First-principles data

At the rev-vdW-DF2 level, Ni(CO)4 on the Al/Ni-terminated (110) surface of NiAl at an initial CO coverage of 6.4 nm⁻² (in-plane cell area 0.94 nm²) (remark: this method missed its lab check on clean surfaces) shows an energy of adsorption (negative = exothermic) of -0.33 eV.

At the ωB97M-V//r2SCAN+rVV10 level, MgCp2 adsorbed on bare MgO(100) (coverage 0.71 per nm², intact) (remark: not checked against measurements) shows an adsorption energy, defined as E(adsorbate/surface) − E(surface) − E(free adsorbate) of -0.63 eV.

According to r2SCAN+rVV10, Cr(CO)6 adsorbed on clean Ge(100)-(2×2), primitive cell, buckled dimers (molecular adsorption, coverage 0.78 nm⁻²) (remark: this method missed its lab check) has an adsorption energy, defined as E(adsorbate/surface) − E(surface) − E(free adsorbate) of -0.48 eV.

At the rev-vdW-DF2 level, adsorbed TiF4 on the silicon-terminated (111) surface of C54-phase TiSi2 already bearing 17.6 titanium adatoms per square nanometer (in-plane cell area 1.36 nm²) (remark: this method missed its lab check on clean surfaces; the program warned about an electronic state) shows an energy of adsorption (negative = exothermic) of -4.59 eV.